[LAK] LiNbO3-type MgTiO3 (R3c), Au substituting for Ti, 1 in 8: net magnetic moment of the simulation cell (spin only) = 1 Bohr magnetons, largest local magnetic moment (spin contribution) = 0.417 Bohr magnetons
[TASK] orthorhombic InAlO3 (Cmc2_1, No. 36): harmonic mean of the directional hole effective masses = 1.811 m₀, median photon energy of the optical transitions = 12.53 eV
[rev-vdW-DF2] Zr3S2Se3Te (Cm): density of states within about 0.4 eV of the Fermi energy = 0.201 states/eV per atom
[r²SCAN] baryte (BaSO4), (001) surface, 7.1 Å film: electron affinity (EA) = 0.93 eV